Formula; Space group; System; Theory; Remark; ¹⁷O principal hyperfine coupling constant (smallest in magnitude) [MHz]; Principal component of A(¹⁷O) with the second-largest magnitude [MHz]; ¹⁷O principal hyperfine coupling constant (largest in magnitude) [MHz]; A_iso^core(¹⁷O) [MHz]
wurtzite zinc monoxide; -; (V_{O}–V_{O}) defect complex, charge +1, spin 1/2, about C1 symmetry, nucleus: O with 4 Zn at 1.93 to 2.01 Å, 3.22 Å from the atom with the most spin; DFT-HSE06; this charge is never the stable one; -16.1; -16.1; -28.7; 3.15
quartz (silicon(IV) oxide); P3_221; point defect Sc_{Si}, charge +1, spin 1, about C1 symmetry, nucleus: O with 1 Si at 1.66 Å, with the most spin; DFT-HSE06; a lower, rearranged state exists; 38.9; 45.9; -158; 58.6
hafnium(IV) silicate; I4_1/amd; (V_{Si}–V_{O}) defect complex, charge -3, spin 1/2, about Cs symmetry, nucleus: O with 2 Hf at 1.92 to 1.98 Å, 4.51 Å from the atom with the most spin; DFT-HSE06; -; -2.20; -2.48; -10.6; 1.93
monoclinic hafnium(IV) oxide; -; point defect Ni_{Hf}, charge 0, spin 1, about C1 symmetry, nucleus: O with 1 Ni at 2.08 Å and 3 Hf at 2.09 to 2.20 Å, 2.08 Å from the atom with the most spin; DFT-HSE06; the ground state is unsure; -20.9; -21.0; -39.7; 4.59
m-zirconium(IV) oxide; -; (H_{i}–F_{O}) defect complex, charge +1, spin 1/2, on the O site with 3 Zr at a mean 2.09 Å, about C1 symmetry, nucleus: O with 4 Zr at 2.17 to 2.25 Å, 2.21 Å from the atom with the most spin; DFT-HSE06; this charge is never the stable one; 2.10; 2.69; -7.12; 1.32
corundum (aluminum(III) oxide); -; point defect Cu_{Al}, charge -1, spin 1/2, about C1 symmetry, nucleus: O with 4 Al at 1.84 to 2.01 Å, 4.18 Å from the atom with the most spin; DFT-HSE06; -; -1.67; -1.72; -3.70; 0.41
argutite (germanium(IV) oxide); -; point defect V_{O}, charge +1, spin 1/2, about C2v symmetry, nucleus: O with 3 Ge at 1.85 to 1.95 Å, 3.35 Å from the atom with the most spin, mean of 4 alike; DFT-HSE06; this charge is never the stable one; -10.2; -10.4; -17.2; 1.48
disilicon dinitride oxide; Cmc2_1; point defect Zn_{Si}, charge 0, spin 1, about C1 symmetry, nucleus: O with 2 Si at 1.61 to 1.64 Å, 2.66 Å from the atom with the most spin; DFT-HSE06; -; -3.23; -3.35; -8.82; 1.33
InGaZnO4; P2/m; Hf on In's site next to interstitial O, Ga and Zn ordered in rows, charge +2, spin 1/2, on the In site with 6 O at a mean 2.19 Å, about Cs symmetry, nucleus: O with 1 Zn at 2.00 Å and 3 In at 2.14 to 2.18 Å, 3.95 Å from the atom with the most spin, mean of 2 alike; DFT-HSE06; -; 0.06; 0.16; -9.60; 2.62
beta-gallium sesquioxide; -; point defect Co_{Ga}, charge -1, spin 3/2, on the Ga site with 6 O at a mean 2.00 Å, about Cs symmetry, nucleus: O with 2 Ga at 1.80 to 1.89 Å and 1 Co at 2.05 Å, 2.05 Å from the atom with the most spin, mean of 2 alike; DFT-HSE06; -; -11.2; -12.3; -19.7; 1.71
ordered Hf0.5Zr0.5O2; Pc; point defect Fe_{Hf}, polar orthorhombic phase, Hf and Zr in alternate (001) planes, charge +2, spin 2, about C1 symmetry, nucleus: O with 1 Fe at 1.87 Å, 1 Hf at 2.14 Å and 2 Zr at 2.16 to 2.35 Å, 1.87 Å from the atom with the most spin; DFT-HSE06; "a lower, rearranged state exists; the ground state is unsure"; -3.13; -4.87; 7.30; -2.31
tetragonal SrTiO3; I4/mcm; vacancy of Sr next to interstitial H, charge 0, spin 1/2, about C1 symmetry, nucleus: O with 2 Ti at 2.06 to 2.09 Å and 2 Sr at 2.69 to 2.78 Å, with the most spin; DFT-HSE06; "this charge is never the stable one; some of the distortion may be the host's own"; 74.3; 74.6; -281; 102